Simulation summary

- O3-NaScO2 [R-3m], neutral O vacancy: HSE06 net magnetic moment of the vacancy supercell relative to the pristine supercell 0.00 μB
- tetragonal Fe₃Ir₂ [I4/mmm]: r²SCAN ρ 13.96 g/cc, energy relative to the most stable decomposition products 30 meV/atom, E_coh per atom 5.80 eV per atom, electronic DOS g(E_F) 0.35 per eV per atom
- orthorhombic BaAu₂In₂ [Pnma], (112) surface plane: r²SCAN surface energy 0.7 J m-2
- PX-phase PbTiO₃: r²SCAN high-frequency dielectric constant ε_∞ (r2SCAN) 5.31; vs observed: PbTiO3 (P4mm): electronic permittivity = 7 (300 K)
- orthorhombic TaO₂Br [Cmcm]: HSE06 calculated minimum direct band gap 2.95 eV, calculated band gap with SOC 2.81 eV, ρ 6.43 g/cc, energy relative to the most stable decomposition products -11 meV/atom
- monoclinic LiGeTaO₅ [C2/c], (112̄) surface plane: r²SCAN valence band maximum below the vacuum level 7.8 eV
- monoclinic Cs₃GeTe₃ [C2/c]: r2SCAN+rVV10 K_0 13 GPa
- rhombohedral SnNb₂Si(PO₄)₆ [R3], (011̄2) surface plane: r²SCAN surface energy 1.0 J m-2
- tetragonal Cu₂MgSnTe₄ [I4̄2m], Znᵢ center: the study of a defect (r2SCAN+rVV10, against HSE06's band edges) defect formation energy at mid-gap under the most favorable growth conditions 2.09 eV, formation energy of the interstitial with the Fermi level at midgap, referenced to the pure element 1.24 eV
- Mg2CdZn2Te5 [C2]: r2SCAN+rVV10 net magnetic moment μ 0.0 Bohr magnetons per atom
- NaAl12 [I4/mmm]: r²SCAN ρ 2.52 g/cc, energy relative to the most stable decomposition products 57 meV/atom, E_coh per atom 3.35 eV per atom, electronic DOS g(E_F) 0.34 per eV per atom
- monoclinic PbSnO₄ [P2/c]: r²SCAN volume 13 Å³/atom
- TiCu3Zn [Pnma]: r²SCAN net magnetic moment μ 0.0 Bohr magnetons per atom
- orthorhombic NaIrO₃ [Cmcm]: r²SCAN net magnetic moment μ 0.0 Bohr magnetons per atom
- orthorhombic La₂Cu₃Zn₂ [Cmcm]: r²SCAN ΔE_f -0.2 eV per atom
- trigonal Zn₂InAsTe₂ [P3m1]: r²SCAN volume 29 Å³/atom